crystal; case; theory; ¹⁷O hyperfine coupling (Axx + Ayy + Azz)/3 [MHz]; anisotropic ¹⁷O hyperfine coupling constant b (A∥ = a + 2b) [MHz]; ¹⁷O quadrupolar coupling constant CQ [MHz]; EFG asymmetry parameter η; N↑ − N↓ in the atom's Voronoi cell [electrons]; net s-electron spin within the atom's projector augmented-wave sphere [electrons]
β-Ga2O3; Ca–Li defect pair (Ca_Ga–Li_Ga), charge -2, spin 1/2, on the Ga site with 4 O at a mean 1.84 Å and the Ga site with 6 O at a mean 2.00 Å, about C1 symmetry, nucleus: O with 1 Ga at 1.93 Å, 1 Li at 1.95 Å and 1 Ca at 2.28 Å, with the most spin; DFT-HSE06; -41.3; -131; -15.7; 0.39; 0.901; 0.012